PBEsol ΔSCF on r²SCAN+rVV10 geometries gives a C atom (bonded to 3 H and C; one of 2 alike) of intact adsorbed iPrOH on fluorinated monoclinic HfO2(001), with 7.6 bridging F per nm² (coverage 0.95 per nm²) (remark: its lab check passed, but had no case like this; one of several forms of this termination; the surface is metastable, as it has a lower form) a C 1s core-level binding energy (CLBE, from the surface's pre-adsorption vacuum level, aligned to one measured peak) of 290.50 eV.
PBEsol on r²SCAN+rVV10 geometries gives a shorted capacitor of polar (Pca21) Hf0.5Zr0.5O2 (001) between Ti-ended TiN(111) electrodes (8 cation planes thick, ordered alloy, rock-salt TiN strained to fit the film, single domain, polarization counted from cubic fluorite, with Ga in place of all the outermost cations and 1/2 O removed for each outermost cation at its top interface) (remark: not checked against measurements; an interface reacted) a difference in average electron barrier height of the two interfaces (polarization up minus down) of 0.02 eV and an energy of the up-polarized state relative to the down-polarized state of -0.76 J/m².
harmonic transition-state theory on RPBE//rev-vdW-DF2 predicts that the reaction Cu(hfac)2* + H* → Cu(hfac)* + Hhfac* on Al/Cu-terminated θ-CuAl2(101) (Hhfac: hexafluoroacetylacetone (enol), hfac: hexafluoroacetylacetonate) (remark: a bond is so stretched that an adsorbate may be little more than its pieces; the barrier may be far too high, as the path may not begin at the reactant's lowest pose; only an estimate, as no saddle converged) has a base-10 logarithm of the per-site forward rate constant in s⁻¹ at 200 °C and unit coverages of 0.8, a base-10 logarithm of the per-site forward rate constant in s⁻¹ at 300 °C and unit coverages of 3.1 and a base-10 logarithm of the per-site forward rate constant in s⁻¹ at 400 °C and unit coverages of 4.7.
r²SCAN with HSE06 band edges gives Ar at an interstitial site in rhombohedral lanthanum aluminate [R-3c] (dopant-favourable growth limit, μ_Ar − μ_Ar(elemental) = 0 eV) (remark: a lower state may be missing; not checked against measurements) a formation energy in the +2 charge state with the Fermi level at the valence band maximum of 6.00 eV, a formation energy in the +1 charge state with the Fermi level at the valence band maximum of 8.73 eV, a formation energy in the 0 charge state with the Fermi level at the valence band maximum of 10.67 eV and a defect formation energy at mid-gap of 10.67 eV.